monoclinic ordered In₀.₁₂₅Al₀.₈₇₅N (Cm), Si_{Al} center, chemically ordered alloy, 4b position with a first shell of 4 N at a mean radius of 1.89 Å, μ − μ_element = -2.71 eV for Si and -3.06 eV for Al by r²SCAN with HSE06 band edges (remark: not checked against measurements) => formation energy (charge +1, Fermi level at VBM) -2.33 eV, formation energy (EF = Eg/2) -0.07 eV
amorphous carbon-doped silicon oxide (SiCOH) with a methyl/Si molar ratio of unity (represented by Si₂₂C₂₂O₃₃H₆₆), reaction Si-CH3 + H2O → Si-OH + CH4 of one molecule with one Si-CH3 bond, minimum from a search over such bonds by r²SCAN on r²SCAN+rVV10 geometries (remark: the same calculation in r2SCAN+rVV10 missed its lab check on reaction energies; the glass is a bond-switching model) => final-state energy relative to the free reactant molecule and pristine glass (by-product in the gas phase, negative if exoergic) -1.49 eV